Calculated properties

orthorhombic TiWO5 (titanium tungsten oxide) in Pmn21, no. 31 (uniaxial strain ∥ [010]: -2%) was studied in PBE, where its longest distance from O to its first shell of neighbours equals 2.012 Å and its mean transverse strain equals 0.342 %.